Within rev-vdW-DF2, beta-GaSe (P6_3/mmc, no. 194) is found to have a 50th-percentile optical transition energy of 4.313 eV.